Calculated properties

LaZrNO2 [I212121, #24]; PBEsol; hole mass (harmonic mean over directions): 1.176 m_e
CdZnSSe [Pmm2], -1.6% biaxial strain in the (001) plane; PBE; hole mass (harmonic mean over directions): 0.236 m_e; energy relative to the unstrained cell: 2.716 meV/atom; mean in-plane stress, positive in tension: -1.002 GPa